{"formula": "AlTi4N3", "sg": "P63/mmc", "xc": "r2SCAN", "L* (CIELAB colour)": 84, "CIELAB a*": -1, "CIELAB yellow-blue coordinate b*": 10, "C* (CIELAB color)": 10}
{"formula": "K2InI3", "sg": "Immm", "xc": "r2SCAN+rVV10 shifted to the HSE06 gap", "energy at which direct absorption first reaches 1 per micrometre [eV]": 3.28, "computed optical absorption onset relative to E_g [eV]": 0.05, "energy at which direct absorption first reaches 10 per micrometre [eV]": 3.31, "α at 589 nm (direct transitions only) [per μm]": 0.00, "ideal solar conversion efficiency of a 0.5 micron thick PV cell without phonon-assisted absorption [%]": 2.4}
{"formula": "Ca4Te3I2", "sg": "C2/m", "xc": "r2SCAN+rVV10", "V_zz(I) [×10²¹ V/m²]": 8.28, "electric field gradient asymmetry η at the iodine nucleus": 0.19, "magnitude of the I quadrupole coupling constant [MHz]": 138, "maximum iodine nuclear quadrupole resonance (NQR) frequency [MHz]": 41.0}
{"formula": "SrAgAuZn", "sg": "R3m", "xc": "r2SCAN", "4d-projected electron count per Ag site in the occupied bands": 9.9, "E_F-referenced center of mass of the occupied Ag 4d partial DOS [eV]": -5.21, "5d-projected electron count per Au site in the occupied bands": 9.8, "E_F-referenced center of mass of the occupied Au 5d partial DOS [eV]": -4.85, "3d-projected electron count per Zn site in the occupied bands": 10, "E_F-referenced center of mass of the occupied Zn 3d partial DOS [eV]": -7.63}
{"formula": "BaRuGe3", "sg": "I4mm", "xc": "r2SCAN", "formation energy from the elements [eV atom⁻¹]": -0.39}
{"formula": "ScMgIr2Ga2", "sg": "P-3m1", "xc": "r2SCAN", "atomic volume [A^3/atom]": 15.8}
{"formula": "Ca2Mg3Cu", "sg": "P63/mmc", "xc": "r2SCAN", "imaginary part of the dielectric constant due to interband transitions at 0.5 eV": 102, "imaginary part of the dielectric constant due to interband transitions at 0.75 eV": 42, "imaginary part of the dielectric constant due to interband transitions at 1 eV": 37, "imaginary part of the dielectric constant due to interband transitions at 1.25 eV": 24, "imaginary part of the dielectric constant due to interband transitions at 1.5 eV": 17, "imaginary part of the dielectric constant due to interband transitions at 2 eV": 6.9}
{"formula": "Ca2MgAu4Si3", "sg": "P-4m2", "xc": "r2SCAN", "V_zz(Ca) [×10²¹ V/m²]": 1.11, "electric field gradient asymmetry η at the calcium nucleus": 0.56, "magnitude of the Ca quadrupole coupling constant [MHz]": 1.10, "maximum calcium nuclear quadrupole resonance (NQR) frequency [MHz]": 0.228, "V_zz(Mg) [×10²¹ V/m²]": 0.05, "electric field gradient asymmetry η at the magnesium nucleus": 0.00}